First-principles data

## Nb-doped β-Ga2O3 (C2/m, 4.17% of Ga sites substituted, 1.6×10²¹ cm⁻³), periodic array of neutral dopants, site beside 6 O, at the undoped r2SCAN lattice, site symmetry m, no spin-orbit coupling
r²SCAN results
remark: not checked against measurements; dopant states pin the Fermi level, so the carrier count is an estimate
mean energy of the second-lowest majority-spin Nb d level in the conduction band (above the valence band edge): 3.87 eV
bottom of the second-lowest majority-spin Nb d level in the conduction band (above the valence band edge): 3.77 eV
top of the second-lowest majority-spin Nb d level in the conduction band (above the valence band edge): 3.92 eV
filling of the second-lowest majority-spin Nb d level in the conduction band: 66 %
share on Nb of the second-lowest majority-spin Nb d level in the conduction band: 75 %

## heavily doped InGaZnO4 (R3m) in which 1.4×10²¹ niobium atoms per cm³ replace 11.1% of the zinc atoms, crystal with Ga and Zn in separate layers, periodic array of neutral dopants, at the undoped r2SCAN lattice, no spin-orbit coupling
r²SCAN results
remark: not checked against measurements
mean energy of the second-lowest majority-spin Nb d level in the conduction band (above the valence band edge): 5.18 eV
bottom of the second-lowest majority-spin Nb d level in the conduction band (above the valence band edge): 5.02 eV
top of the second-lowest majority-spin Nb d level in the conduction band (above the valence band edge): 5.33 eV
filling of the second-lowest majority-spin Nb d level in the conduction band: 0.0 %
share on Nb of the second-lowest majority-spin Nb d level in the conduction band: 47 %